Computed values

reaction Rh(C2H4)2Cp(g) + 5/2 CH3CH(CH3)OH(g) → Rh(s) + 5/2 CH3C(CH3)O(g) + 9/2 C2H4(g) | rev-vdW-DF2 (remark: this method missed its lab check, putting depositions too far uphill) | electronic reaction energy 2.03 eV | reaction free energy with each gas at 1 bar (200 °C) -1.25 eV | reaction free energy with each gas at 1 bar (300 °C) -1.86 eV | reaction free energy with each gas at 1 bar (400 °C) -2.46 eV
hydrogenated amorphous silicon carbonitride (SiCN:H) with 39% H (modelled as Si36N22C28H54), reaction Si-H + HCl → Si-Cl + H2 of one molecule with one Si-H bond, at one 1.5 Å bond picked for a low product, with the attacked Si bonded to 1 H, 1 N and 2 C, and the leaving H to 1 Si | rev-vdW-DF2 on r2SCAN+rVV10 geometries (remark: not checked against measurements; the glass is a bond-switching model) | energy of the molecule beside the bond before it reacts (relative to the free gas and the empty glass) -0.38 eV
perovskite BaTiO3, (111) film at -2% biaxial strain, space group R3m, pseudocubic axes a ≤ b ≤ c, single domain at 0 K and fixed strain | LDA (remark: the same calculation in r2SCAN+rVV10 missed its lab check; functionals disagree over twofold along one direction; the cell is polar, so this may be a frozen ferroelectric's response) | mean static permittivity 156 | static permittivity normal to the film 135 | static permittivity along a 150 | static permittivity along b 150 | static permittivity along c 167
gas-phase dissociative electron attachment e⁻ + GaMe(SH) → Ga(SH)⁻ + CH3 | r2SCAN-D4//ωB97X-D3(BJ) (remark: not checked against measurements) | thermochemical threshold energy at 0 K 0.75 eV
CH3CH2CHC* → CH3CHCHC* + H* step on the Al-terminated γ-TiAl(110) slab | rev-vdW-DF2 (remark: this method missed its lab check) | activation barrier from the adsorbed reactant 1.04 eV
Pd in Fm-3m, #225, S–vacancy complex, S at a site neighboring 8 Pd | PBEsol on rescaled r2SCAN geometries (remark: not checked against measurements; run without spin, though r2SCAN would give the crystal moments) | binding energy of interstitial S to the vacancy (positive if they attract, without zero-point energy) 1.73 eV | binding energy of interstitial S to the vacancy (positive if they attract, with zero-point energy from r2SCAN) 1.78 eV
amorphous multicomponent oxide with In, Ga and Zn cations in a mole ratio of 2:1:1, Zn atom (neighbours O at 1.87, 1.93, 2.07 and 2.10 Å; nearest metal In at 3.02 Å), pristine structure from quench run 5 | LAK ΔSCF on r2SCAN geometries (remark: not checked against measurements; a learned potential made the glass) | core-level Zn 2p binding-energy shift (relative to its element's mean in the defect-free film) 0.05 eV
D022 VNi3, (001) surface orientation, in-plane transport direction orthogonal to [100], no grain boundaries, purely diffuse surface scattering | r2SCAN + a Boltzmann size-effect model (remark: not checked against measurements; its bulk resistivity comes from a calculation that missed its lab check) | thin-film resistivity at 295 K (5 nm thick) 25.7 μΩ cm | thin-film resistivity at 295 K (10 nm thick) 20.1 μΩ cm | thin-film resistivity at 295 K (20 nm thick) 16.9 μΩ cm
P_Te in free-standing monolayer 2H-WTe2 | r2SCAN+rVV10 (remark: not checked against measurements) | formation energy when neutral (from black P and solid Te) 0.46 eV
W replacing Ga, with added H, close to the interface of the a-SiO2/a-InGaZnO4 heterostructure, model no. 2, within non-crystalline InGaZnO4, 4.0 Å from interface no. 1 | HISS (remark: one site in one model; shallow levels aren't counted) | stable charge across the gap of amorphous InGaZnO4 4 e
gas-phase dissociation IrMeF2 → IrF2 + CH3 | PBE0-D3(BJ)//ωB97X-D3(BJ) (remark: not checked against measurements) | bond dissociation energy at 0 K 2.51 eV
the aqueous cleavage of the Si-O bond of Si(CH=CH2)(OH)2-OSiH3 (a cluster model of a low-k film or a silane's monolayer) by H3PO4, 3 further explicit waters, etchant at 1 mol/L, associative path | PBE0-D3(BJ)/SMD//B3LYP-D4 (remark: this method missed its lab check; the change with temperature is unreliable) | log10 of the Eyring rate per bond in s⁻¹ (80 °C, 1 mol/L of etchant) -0.7 | log10 of the Eyring rate per bond in s⁻¹ (160 °C, 1 mol/L of etchant) -0.4
diamond cubic Si in Fd-3m, #227, Sn–vacancy defect pair (Sn_{Si}–V_{Si}), charge -1, spin 1/2, about C2h symmetry, nucleus: Sn with 6 Si at 2.81 to 2.84 Å, part of the defect, 2.84 Å from the atom with the most spin | HSE06 (remark: sensitive to the k-mesh) | net spin on the atom (in its Voronoi cell) -0.010 electrons | net s spin on the atom (in its PAW sphere) -0.010 electrons | net p spin on the atom (in its PAW sphere) -0.031 electrons | net d spin on the atom (in its PAW sphere) 0.027 electrons | net f spin on the atom (in its PAW sphere) 0.001 electrons
a-In-Ga-O (cation ratio In:Ga = 2:1), O atom (neighbours Ga at 1.87 Å (which has 4 O), Ga at 1.88 Å (4 O), In at 2.15 Å (5 O); 1.97 Å from the defect) at an O vacancy (charge 0; the missing O was bonded to 3 In and 1 Ga; nearest metals In at 1.7 Å, In at 2.0 Å, Ga at 2.2 Å, In at 2.7 Å and Ga at 3.3 Å) | LAK ΔSCF on r2SCAN geometries (remark: not checked against measurements; a learned potential made the glass; includes a lasting rearrangement of the glass) | core-level O 1s binding-energy shift (relative to its element's mean in the defect-free film) 0.87 eV
zirconium silicide Zr2Si in I4/mcm, #140 | r²SCAN (remark: not checked against measurements) | share of the Fermi surface area (open sheets) 52 % | share of the Fermi surface area (closed hole pockets) 47 %
Cu in Fm-3m, #225, Cu-site Sb at the energy barrier top for 1/2[1-10] shear on (110) | RPBE on r2SCAN geometries (remark: not checked against measurements) | segregation energy (on the site nearest the fault plane, negative if bound) -0.229 eV